PBEsol predicts that Ru2GaP (P4/mmm) (on the lattice of Ru2AlP) has a ρ_0λ within the basal plane of 10.79 10⁻¹⁶ Ω m² and a (ρλ)_c of 16.41 10⁻¹⁶ Ω m².
WC predicts that BaCaBiF (P4/nmm) has a heat of formation of -1.99 eV atom⁻¹.
r²SCAN+rVV10 gives CaSbS₂Br (No. 12) a calculated electronic band gap of 1.80 eV.
EAM (force field) gives intermetallic Ti₄TaCo₃ (No. 123) (uniaxially strained by +1.6% along [110]) (remark: doubtful) an E(ε) − E(0) of 0.885 meV/atom and a σ (uniaxial, tension positive) of 1.210 GPa.
PET-OMAD-S (machine-learned potential) gives Ba₂CuZnGe₂ (barium copper zinc germanide) (No. 187) an elastic stiffness coefficient c44 of 23.14 GPa, a ν_VRH of 0.281, a longitudinal sound speed in the polycrystalline material of 3.594 km/s, a transverse sound velocity v_t of the polycrystalline aggregate of 1.983 km/s and a Θ_D (elastic) of 222.2 K.
TASK gives CuAl₂SbSe₂ (No. 119) an electron band mass of 0.24 m_e.
r2SCAN predicts that ordered Rb₀.₅Na₀.₅LiTe (No. 99) has a cell volume per atom of 30.5 Å3/atom.
HISS+SOC gives intermetallic La₄CuIn₃ (No. 25) (uniaxially strained by +0.5% along [010]) a cell volume per atom of 31.5 Å3/atom.
HSE06 gives manganese copper nitride (No. 115) a density of states N(E) averaged over approximately E_F ± 0.4 eV of 0.313 states/eV per atom and a max. atomic spin moment m_s of 3.838 Bohr magnetons. As measured, Mn3CuN (tetragonal, P4/mmm) has an ordered moment of 2.85 μB (for Mn, Mn I and II sites, approximate).
PBEsol predicts that Ni2CuGa (P4/mmm) has a cell volume per atom of 11.2 Å3/atom.
TASK gives Zn3STe2 (Imm2) a calculated electronic band gap of 2.42 eV.
LDA predicts that Ni₂In₂Sb (nickel indium antimonide) (No. 164) has a calculated electronic band gap of 0.00 eV.